DFT results

ordered Mg0.75Cd0.25Te [No. 215], C(Mg), chemically ordered alloy | r2SCAN+rVV10 | distance from the C atom to its nearest neighbour, Mg (charge -2) 2.18 Å | displacement of the C atom from the lattice site (charge -2) 2.13 Å | distance from the C atom to its nearest neighbour, Mg (charge -3) 2.05 Å | displacement of the C atom from the lattice site (charge -3) 2.74 Å